* aluminum vacancy (V_Al) in the vicinity of the Al₂O₃/Al₀.₂₅Ga₀.₇₅N(0001) interface, Al₀.₂₅Ga₀.₇₅N side of interface 2, the N-face (0001̄) of Al₀.₂₅Ga₀.₇₅N facing Al₂O₃, 4.1 Å in, 4 N neighbours: HISS (remark: one site in one model; the same calculation in HSE06 missed its lab check) thermodynamic charge transition level ε(0/-1) referenced to the Al₀.₂₅Ga₀.₇₅N valence band maximum 1.92 eV, thermodynamic charge transition level ε(-1/-2) referenced to the Al₀.₂₅Ga₀.₇₅N valence band maximum 2.45 eV, thermodynamic charge transition level ε(-2/-3) referenced to the Al₀.₂₅Ga₀.₇₅N valence band maximum 2.89 eV
* Al on Si's site near the interface of Si3N4 on the polar faces of Al0.25Ga0.75N, 2.6 Å into the amorphous Si3N4 from interface 1, the metal face, (0001), of Al0.25Ga0.75N against Si3N4, at a site bonded to 4 N: TASK (remark: one site in one model; one charge is only metastable; the glass itself may hold the carrier; the defect moves or rebonds away from this site; the same calculation in HSE06 missed its lab check) thermodynamic charge transition level ε(0/-1) referenced to the Al₀.₂₅Ga₀.₇₅N valence band maximum 0.49 eV